Calculated properties

1. non-crystalline SiO2 with 4.1 surface OH groups per square nanometer, reaction O-H* + Hf(NMe2)4 → O-Hf(NMe2)3* + HNMe2 (Hf(NMe2)4 = tetrakis(dimethylamido)hafnium) at a full inhibitor layer of benzotriazole (bound by benzotriazole + OH* → C6H4N3* + H2O; 2.1 per nm²), less one molecule per cell,, in-plane cell area 1.45 nm², pressure of the gas 10 Pa: transition-state theory on HSE06-D3(BJ)//r2SCAN+rVV10 (remark: not checked against measurements; one patch of a glass that a learned potential made; the reference layer relaxed to a lower form; the slab has a lower form; with estimated vibrations) common logarithm of the net per-site reaction rate in s⁻¹ at 150 °C, competition from other reactions ignored 1.8, common logarithm of the net per-site reaction rate in s⁻¹ at 250 °C, competition from other reactions ignored 0.7, common logarithm of the net per-site reaction rate in s⁻¹ at 350 °C, competition from other reactions ignored 0.0